First-principles data

WV2SnS8 in P2/m, No. 10 / r2SCAN+D3(BJ) (remark: doubtful) / modulus of rigidity (Hill average): 26.27 GPa / aggregate Young's modulus Y (VRH): 63.95 GPa / isotropic Poisson ratio (VRH): 0.217
C3H6N8 in P-1, No. 2, +2% biaxial strain in the (001) plane, other dimensions held / HSE06+D3(BJ) (remark: doubtful) / hole eff. mass (directional harmonic avg.): 3.029 m_e
A15 iron / PBEsol / B0: 229 GPa [measured: Fe (α, Im-3m): bulk modulus 170 GPa]
Sc2ZrNiCu2Al3 in Amm2, No. 38, +0.75% biaxial strain in the (100) plane / HSE06 / V/N: 16.4 Å³/atom